With r2SCAN meta-GGA, we obtain for O6 Pt3 Sr1 in No. 65 an electron effective mass along c of 1.5 m0, an effective mass of electrons along the crystallographic a axis of 1.9 m0 and an electron effective mass along the b axis of 2.9 m0.